β-Ga2O3:Cl (C2/m) with [Cl] = 1.6×10²¹ cm⁻³ (2.78% of the O sites), periodic array of neutral dopants, site beside 3 Ga (1 of them tetrahedral), at the undoped r2SCAN lattice, site symmetry m, no spin-orbit coupling / TASK on r²SCAN geometries (remark: the same calculation in HSE06 missed its lab check) / computed band-gap change ΔEg for jellium electron doping of the pure host to the same carrier concentration -0.056 eV / optical bandgap increase of the undoped host with as many excess electrons in a homogeneous neutralizing background 1.247 eV / optical mass of the pristine host at the same free-electron density with compensating jellium 0.490 m_0 / unscreened Drude plasma energy with the dopants replaced by jellium at the same free-electron density 2.11 eV
In-doped SiGe (F-43m, 3.7×10²⁰ cm⁻³, 1.56% of Si sites substituted), ordered alloy, periodic array of neutral dopants, at the undoped r2SCAN lattice, no spin-orbit coupling / LAK on r²SCAN geometries (remark: the same calculation in HSE06 missed its lab check) / computed band-gap change ΔEg for jellium hole doping of the pure host to the same carrier concentration 0.007 eV / optical effective mass of the undoped host with the same number of holes in a jellium background 0.314 m_0 / unscreened plasma energy of the pristine host with as many holes and a uniform compensating background charge 1.27 eV
Sb-doped SiGe (F-43m, 7.3×10²⁰ cm⁻³, 3.12% of Si sites substituted), ordered alloy, periodic array of neutral dopants, at the undoped r2SCAN lattice, no spin-orbit coupling / HSE06 on r²SCAN geometries (remark: this method missed its lab check) / computed band-gap change ΔEg for jellium electron doping of the pure host to the same carrier concentration -0.026 eV / optical mass of the pristine host at the same free-electron density with compensating jellium 0.358 m_0 / unscreened Drude plasma energy with the dopants replaced by jellium at the same free-electron density 1.68 eV
Ge-doped GaAs (F-43m, 6.9×10²⁰ cm⁻³, 3.12% of As sites substituted), periodic array of neutral dopants, at the undoped r2SCAN lattice, no spin-orbit coupling / HSE06 on r²SCAN geometries (remark: this method missed its lab check) / computed band-gap change ΔEg for jellium hole doping of the pure host to the same carrier concentration -0.017 eV / optical gap widening in a charged cell of the undoped host with as many holes and a uniform negative background 0.424 eV / optical effective mass of the undoped host with the same number of holes in a jellium background 0.401 m_0 / unscreened plasma energy of the pristine host with as many holes and a uniform compensating background charge 1.54 eV
Te-doped InAs (F-43m, 6.6×10²⁰ cm⁻³, 3.7% of As sites substituted), periodic array of neutral dopants, at the undoped r2SCAN+rVV10 lattice, no spin-orbit coupling / LAK on r²SCAN geometries (remark: the same calculation in HSE06 missed its lab check) / computed band-gap change ΔEg for jellium electron doping of the pure host to the same carrier concentration -0.008 eV
4H-SiC (P63mc) with Al on 1.56% of the Si sites (7.6×10²⁰ cm⁻³), periodic array of neutral dopants, site beside 4 C (hexagonal), at the undoped r2SCAN lattice, site symmetry 3m, no spin-orbit coupling / TASK on r²SCAN geometries (remark: the same calculation in HSE06 missed its lab check; another form is close in energy, and other methods may prefer it) / computed band-gap change ΔEg for jellium hole doping of the pure host to the same carrier concentration 0.020 eV / optical effective mass of the undoped host with the same number of holes in a jellium background 1.05 m_0 / unscreened plasma energy of the pristine host with as many holes and a uniform compensating background charge 0.998 eV
monoclinic β-Ga2O3 (C2/m) with 2.5% of the Ga atoms replaced by Ta (9.5×10²⁰ cm⁻³), periodic array of neutral dopants, site beside 6 O, at the undoped r2SCAN lattice, no spin-orbit coupling / TASK on r²SCAN geometries (remark: the same calculation in HSE06 missed its lab check) / computed band-gap change ΔEg for jellium electron doping of the pure host to the same carrier concentration -0.034 eV / optical bandgap increase of the undoped host with as many excess electrons in a homogeneous neutralizing background 0.953 eV / optical mass of the pristine host at the same free-electron density with compensating jellium 0.437 m_0 / unscreened Drude plasma energy with the dopants replaced by jellium at the same free-electron density 1.73 eV
C-doped InAs (F-43m, 2.8×10²⁰ cm⁻³, 1.56% of As sites substituted), periodic array of neutral dopants, at the undoped r2SCAN+rVV10 lattice, no spin-orbit coupling / TASK on r²SCAN geometries (remark: the same calculation in HSE06 missed its lab check) / computed band-gap change ΔEg for jellium hole doping of the pure host to the same carrier concentration 0.006 eV / optical gap widening in a charged cell of the undoped host with as many holes and a uniform negative background 0.251 eV / optical effective mass of the undoped host with the same number of holes in a jellium background 0.452 m_0 / unscreened plasma energy of the pristine host with as many holes and a uniform compensating background charge 0.920 eV